Computed values

Task: estimate the r²SCAN+D3(BJ)-ATM result for ordered K0.75Rb0.25F2 in Immm (remark: doubtful: the cell and its end members may not have kept one structure).
Answer: mixing energy relative to RbF2 and KF2 in the I4/mmm structure 4.122 meV per atom